Calculated properties

ordered Sc0.75In0.25N (I4/mmm) (under 1.5 GPa pressure) was studied in GW (G₀W₀@PBE), where its calculated band gap E_g equals 1.65 eV.
RbGdIn2I6 (R3) was studied in r²SCAN, where its calculated band gap E_g equals 1.66 eV.